HfO₂-Y₂O₃-Al₂O₃ glass (molar ratio 86.4:9.1:4.5) / r²SCAN+rVV10 (remark: a learned potential made the glass) / density 8.463 g/cm³ / Young's modulus 140.111 GPa / mean coordination of the cations 6.314 / mean bond length 2.125 Å / formation energy -3.721 eV/atom